fluorinated monoclinic HfO₂(1̄11) surface (18.3 F/nm²), surface Hf atom (bonded to 5 F and 3 O; 2.1 Å below the adsorbate-free surface's top heavy atom; one of 2 alike) beside intact adsorbed TiCl4, coverage 0.76 per nm²; HSE06 ΔSCF on r²SCAN+rVV10 geometries (remark: its lab check passed, but had no case like this; the surface is metastable, as it has a lower form; partly dissociated, with a bond stretched by over 18%; its calibration, in a metal, may not carry over; a bond of the surface opens; less sure for a transition metal in a compound); Hf 4f7/2 binding energy (referenced to the vacuum level of the adsorbate-free surface, calibrated to one measured line) 24.39 eV